DFT results

Crystal	Theory	Remark	Result
MgSe1−xTex (x = 0.4375)–InP1−xSbx (x = 0.4375) heterointerface (substrate: MgSe0.5625Te0.4375(110))	HSE06+SOC	this method failed a lab check: barrier for electrons	CBM of InP0.5625Sb0.4375 relative to MgSe0.5625Te0.4375 -1.010 eV
P-1 Ca2V2O7(101) with a Fm-3m NaI(100) overlayer	r2SCAN+rVV10	-	W_sep 0.32 J m⁻²; d_min (film–substrate) 2.29 Å; interface dipole potential step ΔV 0.43 eV
1L MoS2 with a P41212 SiO2(101) overlayer	r2SCAN+rVV10	an idealized interface; this method failed its lab check	inverse interfacial capacitance density at fixed ionic positions 1.2 m²/F; ΔEOT in the optical (ion-clamped) limit 0.4 Å
R-3m MoB2(10-14)/I-42m Zr3GeO8(101) stack	r2SCAN+rVV10 with HSE06 band edges	this method failed a lab check: a barrier's change between two metals on one substrate	electron barrier height 1.81 eV; hole barrier height 3.90 eV
F-43m AgI(110) with a Fm-3m Rh2P(110) overlayer	r2SCAN+rVV10	-	d_min (film–substrate) 2.72 Å; interface dipole potential step ΔV -0.04 eV
P63/mmc MoSe2(0001) with a Fm-3m ZrB12(111) overlayer	r2SCAN+rVV10	-	d_min (film–substrate) 3.05 Å; interface dipole potential step ΔV 0.67 eV
Pm-3m NiAl(110) on F-43m CdSe(110)	r2SCAN+rVV10	-	d_min (film–substrate) 2.40 Å; interface dipole potential step ΔV 0.41 eV
CrP2 deposited on β-Ga2O3(100)	DFT (r2SCAN)	-	interface energy E_int 1.75 J m⁻²